Simulation summary

monoclinic ordered Sn$_{0.2}$Ge$_{0.8}$Te (#8) was studied in vdW-DF, where its ΔE$_f$ equals -0.2 eV per atom. A thin (100)-oriented layer of Li$_2$VO$_2$F (approximately 9 Å thick, indexed in the ordered unit cell, with Ni on the outermost V sites) was studied in HSEsol, where its maximum site-projected spin moment equals 1.444 μ_B. Within PBEsol, Sb substituting for Te (site 2 of 2) in Te (C2) (under +1.5% of biaxial strain in the (11-20) plane, 1 in 24) is found to have a calculated E$_{LUMO}$ − E$_{HOMO}$ of 0.000 eV. Within PBE+D3(BJ), WMoTe4 (Pm) is found to have an electronic density of states near the Fermi level (within about 0.4 eV) of 0.332 states/eV per atom. The (11-20) surface of In3PSb2 (P3m1) (4.5 Å film) was studied in PET-MAD-S 1.6 (machine-learned potential), where its surface formation energy equals 0.4 J m⁻². Within PBE, neutral Te on the S site in trigonal Mg$_3$Cd$_3$S$_3$Te$_2$Se (#157) (calculated in a cell of 36 atoms) is found to have an average outward breathing displacement of the defect's nearest neighbours of 0.226 Å and a maximum change in position of a host atom of 0.314 Å. Within PBE, monoclinic ZnSiN$_2$ (#14) is found to have a static dielectric constant κ of 10. Measurements on MgO (Fm-3m) find an ionisation energy of 6.7 eV (MIES). Within PBEsol, a h-MgO(11$\bar{2}$0) slab (#194) (d$_{slab}$ = 8.7 Å) is found to have an IP of 5.3 eV. CePd2Si2 (I4/mmm, No. 139) (ε_biaxial = -1.6%, strain plane (001)) was studied in PBEsol, where its electronic density of states near the Fermi level (within about 0.4 eV) equals 1.563 states/eV per atom. Within PBEsol, the (11-20) surface of InGa4P5 (R3m) (3.9 Å film) is found to have a nearest-neighbor distance averaged over all atoms of 2.307 Å, a slab thickness between the outermost nuclei of 2.750 Å and a closest atom–atom distance of 2.281 Å. A two-dimensional crystal of trigonal ordered In$_{0.5}$Ga$_{0.5}$Se (#156) (number of layers: 1) was studied in PBE+D3(BJ), where its cleavage energy E$_{cl}$ equals 0.3 J m⁻². Within PBE+D3(BJ), CuAu-ordered In$_{0.5}$Ga$_{0.5}$Sb (#115) (remark: doubtful: it includes the strain energy of another functional's geometry) is found to have an excess enthalpy over a mechanical mixture of F$\bar{4}$3m InSb and F$\bar{4}$3m GaSb of 15.15 meV/atom. Within PBEsol, a B substitutional in a sheet of C (biaxial strain ε$_∥$ = +2%, B doping level 5.56%) is found to have a calculated E$_{LUMO}$ − E$_{HOMO}$ of 0.000 eV. Within r2SCAN+D3(BJ), a two-dimensional crystal of 4H-CdI$_2$ (2 layers thick) is found to have a conduction-band effective mass of 0.46 m_0. Within HSE06, Si3Ge2Sn (P3m1) (under +1% of biaxial strain in the (0001) plane (on the ordered crystal's own axes)) is found to have a calculated largest eigenvalue gap in the neighborhood of the Fermi level of 0.750 eV and a calculated E$_{LUMO}$ − E$_{HOMO}$ of 0.750 eV. Substitutional Zn on the Al site (site 5 of 8) in trigonal ordered AlSe$_{0.625}$S$_{0.375}$ (#156) (1 in every 24 substituted) was studied in PBE+D3(BJ) (remark: doubtful), where its net spin magnetisation per cell equals 0.125 μ_B and its maximum site-projected spin moment equals 0.012 μ_B.